PET-OMat-S (machine-learned potential) predicts that Pd8Si2P in C2/m has a G$_{Hill}$ of 34.51 GPa, an isotropic Young's modulus in the Voigt–Reuss–Hill (VRH) scheme of 96.61 GPa, a ν (Hill average) of 0.400, a polycrystalline longitudinal sound velocity of 4.628 km s⁻¹, a polycrystalline transverse sound velocity of 1.891 km s⁻¹ and a Debye characteristic temperature from elastic data of 260.2 K. HSE predicts that tetragonal Cs$_{2}$SbOF$_{5}$ in No. 107 has a volume of 22.9 Å³/atom. GGA-PBEsol predicts that neutral Kr at an interstitial site (Kr$_{\mathrm{i}}$) in cubic calcium indium oxide (Ca$_{6}$InO$_{8}$) in No. 225 (supercell of 30 atoms) has a density of states within about 0.4 eV of the Fermi energy of 0.311 states/eV per atom. r²SCAN predicts that orthorhombic Sn$_{3}$InAl$_{4}$Cu$_{4}$Sc$_{4}$ in No. 71 has an average distance between In and its 12 nearest neighbours of 2.919 Å. rev-vdW-DF2 gives monoclinic hafnium tin sulfide (HfSn$_{2}$S$_{6}$) in No. 12 a theoretical energy band gap of 0.49 eV. r²SCAN predicts that a substitutional Cr impurity at the Cd site (Cr$_{\mathrm{Cd}}$) in stannite-type CdCu$_{2}$SiTe$_{4}$ (1 of 4 replaced) has a net spin magnetization integrated over the cell of 4 μ_B and a largest on-site spin moment of 3.898 μ_B. PET-OMat-S (machine-learned potential) predicts that tetragonal intermetallic CuSn$_{4}$ in No. 125 has a formation energy per atom of 0.01 eV atom⁻¹. r2SCAN+D3(BJ) gives triclinic magnesium bismuth fluoride (MgBi$_{2}$F$_{12}$) in No. 2 (remark: doubtful) a harmonic average of the effective mass of holes over crystal directions of 4.467 m0. rVV10 gives monoclinic PtS$_{2}$Cl$_{2}$ in No. 12 a volume of 21.3 Å³/atom. GGA-PBEsol gives a (10-10)-oriented film of lithium yttrium copper phosphide (LiYCu$_{2}$P$_{2}$) (roughly 14 Å in thickness, outermost Cu sites occupied by Ag) an average nearest-neighbor distance of 2.445 Å, a thickness excluding van der Waals radii of 13.09 Å and a shortest interatomic distance between a substituted site and the remainder of the film of 2.503 Å. PBEsol+DMFT predicts that a substitutional vanadium impurity at the Co site in D019 Co$_{3}$W in No. 194 (1 of 18 replaced) has a largest persistent d-electron local moment in the paramagnet of 0.743 μ_B and a largest instantaneous d-shell magnetic moment of 1.920 μ_B. r²SCAN predicts that a substitutional Cd impurity at the Al site (Cd$_{\mathrm{Al}}$) (next to 1 Al and 4 Au) in tetragonal barium gold aluminum silicide (Ba$_{2}$Au$_{2}$Al$_{6}$Si$_{3}$) in No. 107 (1 of 12 replaced) has an energy of substitution of 0.58 eV.